First-principles data

We ran PBE+U on In4CuEu (Cmcm) and found that its E_f is -0.3 eV atom⁻¹. We ran LDA (VWN) on Mn2FeCo (P4/mmm) (-2% uniaxial strain along [001]) (remark: doubtful: it includes the strain energy of another functional's geometry) and found that its E_strained − E_unstrained is -1.126 meV atom⁻¹. When ordered W0.5Mo0.5O3 (P4cc) is calculated with PBE0@PBE, the calculated Eg is 3.1 eV. When Co4MoNb (F-43m) (under uniaxial strain of +3% in the [111] direction) is calculated with PBEsol, the volume is 12 Å³/atom. We ran PBE on Ni2PtCo9 (P4/mmm) and found that its volume is 11 Å³/atom. We ran LDA on a 2D slab of PbHfPBr and found that its N(E) within ~0.2 eV of EF is 0.399 states/eV per atom. When Fe3Co2Ni (Cmmm) is calculated with r²SCAN, the magnetization M is 2.2 Bohr magnetons per atom. We ran PET-OMat-S (machine-learned potential) on MoRu2Si6 (Immm) and found that its bulk modulus B is 176 GPa.